Task: estimate the r²SCAN+D3(BJ) result for Zn2Ag2LaMg (space group P-3m1, #164).
Answer: density of states within about 0.2 eV of the Fermi level 0.635 states/eV per atom

Task: estimate the HSE06+D3(BJ) result for SnTi2AsTe2 (space group P-4m2, #115).
Answer: density of states within about 0.2 eV of the Fermi level 0.266 states/eV per atom, shear modulus (Hill average) 55.58 GPa, Young's modulus (Hill average) 142.3 GPa, elastic constant C11 155.3 GPa, elastic constant C12 110.5 GPa and elastic constant C13 53.57 GPa

Task: estimate the MS0 result for CuIrY2C (space group P4/mmm, #123) (in the Y2IrAuC lattice).
Answer: density of states within about 0.2 eV of the Fermi level 0.294 states/eV per atom

Task: estimate the vdW-DF2 result for SnPtLi2 (space group F-43m, #216).
Answer: density of states within about 0.2 eV of the Fermi level 0.372 states/eV per atom, mean Fermi velocity 8.621 10⁵ m/s, Drude plasma energy (mean over directions) 6.517 eV and resistivity times mean free path, ρλ (mean over directions) 10.19 10⁻¹⁶ Ω m²

Q: What does GGA-PBEsol give for Co2GaAl (space group Fm-3m)?
A: The density of states within about 0.2 eV of the Fermi level is 0.586 states/eV per atom, the mean Fermi velocity is 2.815 10⁵ m/s, the Drude plasma energy (mean over directions) is 4.171 eV and the resistivity times mean free path, ρλ (mean over directions) is 15.21 10⁻¹⁶ Ω m².

Task: estimate the AM05 result for BaGa4Ge3 (space group P4/mmm).
Answer: density of states within about 0.2 eV of the Fermi level 0.339 states/eV per atom

Q: What does vdW-DF-cx give for YZrIr2Al (space group I-4m2) (+1.2% uniaxial strain along [001])?
A: The density of states within about 0.2 eV of the Fermi level is 0.716 states/eV per atom, the energy relative to the unstrained cell is 1.295 meV/atom and the uniaxial stress, positive in tension is 1.689 GPa.

Task: estimate the LAK result for CuPd2V (space group P4/mmm, #123).
Answer: density of states within about 0.2 eV of the Fermi level 0.858 states/eV per atom and mean Fermi velocity 3.414 10⁵ m/s

Q: What does HSE12s give for AlNi2Mg (space group P4/mmm, #123)?
A: The density of states within about 0.2 eV of the Fermi level is 0.396 states/eV per atom and the mean Fermi velocity is 6.571 10⁵ m/s.

Task: estimate the GGA-PBEsol result for In2AuNi (space group R3m, #160).
Answer: density of states within about 0.2 eV of the Fermi level 0.509 states/eV per atom, mean Fermi velocity 5.736 10⁵ m/s, elastic constant C11 71.87 GPa, elastic constant C12 73.32 GPa, elastic constant C13 82.60 GPa and elastic constant C33 134.9 GPa

Q: What does r²SCAN+rVV10 give for PdPtSi (space group P4/nmm, #129)?
A: The density of states within about 0.2 eV of the Fermi level is 0.125 states/eV per atom.

Q: What does GGA-PBEsol give for Al2NiRu2Ti (space group Cmmm, #65)?
A: The density of states within about 0.2 eV of the Fermi level is 0.225 states/eV per atom, the shear modulus (Hill average) is 115.0 GPa, the Young's modulus (Hill average) is 291.7 GPa, the Poisson's ratio (Hill average) is 0.269, the longitudinal speed of sound in a polycrystal is 6.874 km/s and the transverse speed of sound in a polycrystal is 3.867 km/s.

Task: estimate the DFT-LDA result for ScHf2N (space group P63/mmc, #194) ([11-20] axis strained uniaxially by +2.4%).
Answer: density of states within about 0.2 eV of the Fermi level 1.033 states/eV per atom

Task: estimate the GGA-PBEsol result for MgZr2N (space group R-3m).
Answer: density of states within about 0.2 eV of the Fermi level 0.778 states/eV per atom, mean Fermi velocity 2.879 10⁵ m/s, Drude plasma energy (mean over directions) 3.694 eV, Drude plasma energy (in the basal plane) 3.745 eV, Drude plasma energy (along c) 3.591 eV and resistivity times mean free path, ρλ (mean over directions) 12.17 10⁻¹⁶ Ω m²

Task: estimate the r²SCAN result for IrNiRu2Sr2As4 (space group C222, #21) ((010) plane strained biaxially by -1.2%).
Answer: density of states within about 0.2 eV of the Fermi level 0.511 states/eV per atom, energy relative to the unstrained cell 2.812 meV/atom and mean in-plane stress, positive in tension -1.934 GPa

Q: What does r²SCAN give for NiCu3Al2 (space group Cmmm)?
A: The density of states within about 0.2 eV of the Fermi level is 0.355 states/eV per atom.